With scalar-relativistic r²SCAN, we obtain for an isolated Ge⁰–Os⁰ atom pair (lowest electronic state found, positive if the Os end is positive) a dipole moment (1.4 Å apart) of -0.75 D, a dipole moment (1.5 Å apart) of -0.14 D, a dipole moment (1.6 Å apart) of 0.55 D, a dipole moment (1.8 Å apart) of 0.86 D and a dipole moment (2 Å apart) of 0.76 D.